According to DFT (r2SCAN), interstitial O in α-Al2O3 (R-3c) (charge -2, atom: Al with 6 O at 1.78 to 2.09 Å, 3.9 Å from the defect) has a ground-state Bader charge of Al of 2.50 e and a shift in the QTAIM atomic charge of Al from its value in the defect-free crystal of -0.01 e.
At the DFT (r2SCAN) level, Al-site Zn (Zn_Al) in AlN (charge -1, atom: Al with 4 N at 1.84 to 1.91 Å, 3.1 Å from the defect) shows a ground-state Bader charge of Al of 2.41 e and a shift in the QTAIM atomic charge of Al from its value in the defect-free crystal of 0.00 e.